DFT results

We ran r2SCAN on Ca2Pt2Sn (space group Immm) and found that its density of states at the Fermi level is 0.47 per eV per atom.
We ran r2SCAN on Sc₄IrTe (space group Pnma) and found that its density of states at the Fermi level is 0.72 per eV per atom.